DFT results

Task: estimate the optB88-vdW//rev-vdW-DF2 result for the reaction Co(acac)2* + H* → Co(acac)* + Hacac* on Si-terminated CoSi2(111) precovered with 8.1 H per nm² (1.49 nm² cell, Hacac: acetylacetone (enol), acac: acetylacetonate) (remark: the same calculation in rev-vdW-DF2 missed its lab check on clean surfaces' barriers; the layer has a lower arrangement that the search missed; the barrier may be too high, as the path starts above the reactants' lowest state; DFT didn't follow the whole path).
Answer: transition-state energy relative to the separately adsorbed reactants 1.32 eV